1. wurtzite MgTe in P63mc, no. 186, Ga_Mg defect, with 12.5% gallium: DFT-PBEsol lattice constant a 4.573 Å, lattice constant c 7.376 Å, mean distance from the doped site to its 4 nearest neighbours 2.792 Å, change in volume per atom -0.102 %
2. InGaMgO4 in R3m, (11-20) surface, 5.0 Å film: DFT-PBE electron affinity 3.99 eV
3. ordered MnSe0.5Te0.5 in R3m, no. 160: DFT (r2SCAN) (remark: not the ground state) magnetic moment 2.50 μB/atom
4. rhombohedral Bi(0001) slab, film thickness 15.5 Å: DFT-PBEsol surface energy 0.29 J/m2 [experiment: Bi (phase not stated): mean surface energy 0.55 J/m² (523 K)]